First-principles data

Crystal & Symmetry & Case & Functional & Quadrupole coupling eQVzz/h of ²⁷Al [MHz] & Net spin on the atom (in its Voronoi cell) [electrons] \\
\hline
alpha-Al2O3 & R-3c & Ag on Al's site, charge 0, spin 1, about C3 symmetry, nucleus: Al with 6 O at 1.85 to 1.97 Å, 2.84 Å from the atom with the most spin, mean of 3 alike & DD-PBE0 on HSE06 geometries & -1.93 & -0.004 \\
AlN (aluminum nitride) & - & silicon–yttrium complex (Si$_{Al}$–Y$_{Al}$), charge 0, spin 1/2, about C1 symmetry, nucleus: Al with 4 N at 1.87 to 1.90 Å, 3.13 Å from the atom with the most spin & DD-PBE0 on HSE06 geometries & -2.43 & 0.015 \\